Simulation summary

r²SCAN gives Ag substituting for Zr in rock-salt ZrC (Fm-3m) (1 in 16) a substitution energy E_sub of 7.24 eV.

HSE06 predicts that a substitutional Pt impurity at the Cu site in Ag3Cu (P-6m2, No. 187) (1 in 9) (remark: doubtful) has a substitution energy E_sub of -0.71 eV.

HSE06 gives a substitutional Hg impurity at the In site (9-fold site) in Sr2In3 (C2/m, No. 12) (1 in 18) (remark: doubtful: it includes the strain energy of another functional's geometry) a substitution energy E_sub of -0.04 eV.

r2SCAN+D4 predicts that a substitutional I impurity at the Se site (site 3 of 3) in enargite-type copper selenophosphate (1 in 16) has a substitution energy E_sub of 0.79 eV.